Computed values

We ran r2SCAN+U on NiSn(BO3)2 (space group R-3) and found that its formation energy is -2.20 eV/atom.
We ran r2SCAN on Gd2GeMoO8 (space group I-4) and found that its formation energy is -2.86 eV/atom.
We ran r2SCAN+rVV10 on RbAuI2Br (space group C2/m) (no spin) and found that its formation energy is -0.82 eV/atom.
When Mg5As3H (space group R3m) is calculated with r2SCAN+rVV10, the formation energy is -0.46 eV/atom.
When NaSr4N2I3 (space group P-6m2) is calculated with r2SCAN, the formation energy is -1.31 eV/atom.
When NaCu3S2 (space group P-42m) is calculated with HSE06, the formation energy is -0.53 eV/atom.
When PtVCl6 (space group R-3) is calculated with r2SCAN+U, the formation energy is -0.93 eV/atom.
When Zn2Fe(CN)6 (space group P-31m) is calculated with r2SCAN, the formation energy is 0.14 eV/atom. In the lab, Zn2Fe(CN)6 (phase not stated) shows a formation enthalpy of 0.143 eV/atom (298 K).
When LaI2Br (space group P-1) (no spin) is calculated with r2SCAN+rVV10, the formation energy is -1.92 eV/atom.
We ran r2SCAN on Zr3B2 (space group P63/mmc) and found that its formation energy is -0.60 eV/atom.
We ran r2SCAN on rubidium tetrafluorobromate(III) (space group Amm2) and found that its formation energy is -1.71 eV/atom.
When LuCuTe2 (space group P3m1) is calculated with r2SCAN, the formation energy is -0.97 eV/atom.